We ran rMS-RPBEl on the (010) face of MnP-type WP (8.1 Å thin film) (remark: doubtful: it includes the strain energy of another functional's geometry) and found that its surface energy γ is 2.13 J/m2. We ran GGA-PBEsol on the (112̄0) face of ordered Ti₂CGe₀.₅Sn₀.₅ (#187) (7.8 Å thin film) and found that its surface energy γ is 2.38 J/m2. We ran GGA-PBEsol on the (110) face of In₂AsBi (#122) (4.6 Å thin film) and found that its surface energy γ is 0.35 J/m2. When the (100) face of BaMgCu (#129) (10.8 Å thin film) is calculated with PET-MAD-S 1.6 (machine-learned potential), the surface energy γ is 0.65 J/m2. We ran r2SCAN meta-GGA on the (11-20) surface of SrAg2Te2 (P-3m1) (13.9 Å film) and found that its surface energy γ is 0.38 J/m2. We ran SG4 on the (001) surface of Ta2Pt4Ni3 (C2/m) (22.6 Å film) (remark: doubtful: it includes the strain energy of another functional's geometry) and found that its surface energy γ is 2.76 J/m2. When the (0001) surface of Cu2Ni3Ge2 (R-3m) (12.3 Å film) is calculated with r2SCAN meta-GGA, the surface energy γ is 1.18 J/m2. When the (101̄0) face of Au₂In₆Sn (#164) (8.0 Å thin film) is calculated with HSE06 hybrid DFT (remark: doubtful: it includes the strain energy of another functional's geometry), the surface energy γ is 0.58 J/m2.